Crystal & Space group & Functional & Result \\
\hline
MnCrTi & Imma & r2SCAN & Cr–Cr nearest-neighbor distance 2.36 Å; shortest Cr–Mn distance 2.41 Å; shortest Ti–Mn distance 2.80 Å \\
RuBiAs & P21/c & r2SCAN & shortest Ru–As distance 2.39 Å; shortest Ru–Bi distance 2.77 Å \\
Al$_6$CuCa & P4/mmm & r2SCAN & shortest Cu–Al distance 2.52 Å; Al–Al nearest-neighbor distance 2.56 Å; shortest Ca–Al distance 3.22 Å \\
InTi$_2$HfN & P4/mmm & r2SCAN & shortest Ti–N distance 2.09 Å; shortest Hf–N distance 2.26 Å; shortest Hf–In distance 2.95 Å \\
Cs3NpSb2Te6 & C2/m & r²SCAN+rVV10 & shortest Sb–Te distance 3.10 Å; shortest Np–Te distance 3.17 Å; shortest Cs–Te distance 3.76 Å \\
CrLa$_2$O$_5$ & Pnma & r²SCAN+U & shortest Cr–O distance 1.74 Å; shortest La–O distance 2.33 Å \\
Ir$_4$CoY$_2$Si$_3$ & P-4m2 & r2SCAN & shortest Ir–Si distance 2.36 Å; shortest Co–Ir distance 2.42 Å; shortest Y–Ir distance 3.11 Å \\
Sc3Al2B2 & Cmmm & r2SCAN & B–B nearest-neighbor distance 1.81 Å; shortest Al–B distance 2.45 Å; shortest Sc–B distance 2.49 Å; shortest Sc–Al distance 2.89 Å \\